Computed values

CH3NHCH2 on Si-terminated CoSi2(111) by RPBE//rev-vdW-DF2 (remark: the same calculation in rev-vdW-DF2 missed its lab check) => E_f [CH4(g)/NH3(g)/H2(g) reference] 2.51 eV
CH2CH2OH adsorbed on the Cu(111) surface by RPBE//rev-vdW-DF2 (remark: the same calculation in rev-vdW-DF2 missed its lab check) => E_f [CH4(g)/H2O(g)/H2(g) reference] 3.24 eV
MoHOF3 adsorbed on the Mo(110) surface by rev-vdW-DF2 (remark: this method missed its lab check; some starts fell apart, so it may be short-lived) => E_f (vs. Mo(s), HF(g), H2O(g), H2(g)) -4.20 eV
F interstitial in amorphous InGaZnO4, at a site where it rests at charge -1 as a fluoride ion, with F bonded to Zn at 1.98 Å, In at 2.23 Å, Zn at 2.36 Å, Zn at 2.39 Å, Fermi level at the conduction band minimum, against ½F2 by HSE06 (relaxed in HSE06) (remark: a learned potential made the glass; not checked against measurements; one site in one model; includes a lasting rearrangement of the glass) => formation energy in charge state -1 -3.39 eV
H interstitial near the nitrided SiO2/4H-SiC interface on the polar (0001) and (000-1) faces, 4.9 Å into the 4H-SiC from interface 1, the Si face, (0001), of 4H-SiC against nitrided SiO2, bonded to 1 C + 1 Si at charge +1, bonded to 4 Si at charge -1, Fermi level at the VBM of 4H-SiC, against H2 molecules by HSE06 hybrid DFT (remark: one site in one model; not checked against measurements) => defect formation energy in charge state +1 0.61 eV, defect formation energy in charge state 0 2.97 eV
TiHNCl on the mixed nitrogen/titanium-terminated TiN (100) surface by optB88-vdW//rev-vdW-DF2 (remark: the same calculation in rev-vdW-DF2 missed its lab check) => E_f (vs. Ti(s), HCl(g), NH3(g), H2(g)) -3.01 eV
interstitial N2 in a-InGaZnO with In:Ga:Zn = 1:3:2, at a site beside a void where it rests at charge 0 as an N2 molecule, with N bonded to no metal, and N bonded to no metal, Fermi level at the conduction band minimum, against N2 gas by HISS (remark: a learned potential made the glass; not checked against measurements; without dispersion; one site in one model) => formation energy in charge state 0 1.12 eV
F on O's site in amorphous In-Ga-Zn oxide (In:Ga:Zn = 1:1:4), at an O site originally bonded to Ga at 1.86 Å, Zn at 2.06 Å, In at 2.09 Å, Fermi level at the conduction band minimum, against ½F2 and ½O2 by HISS (remark: a learned potential made the glass; not checked against measurements; one site in one model; may include the glass's own relaxation; includes a lasting rearrangement of the glass) => formation energy in charge state -1 0.55 eV